{"compound": "LuGaO3", "space_group": "P63/mmc", "method": "HSE06", "calculated direct band gap [eV]": 4.56, "calculated band gap including spin-orbit coupling [eV]": 4.17}
{"compound": "BaZr(BO3)2", "space_group": "No. 167", "method": "r2SCAN", "calculated direct band gap [eV]": 4.86}